At the r²SCAN level, F-43m ZnSe with [Br_Se] = 1.4×10²¹ cm⁻³ (6.25% of Se sites) (without spin-orbit coupling, periodic arrangement of neutral dopant atoms, undoped bulk r2SCAN cell dimensions) (remark: not checked against measurements) shows a number of free electrons per dopant atom of 1.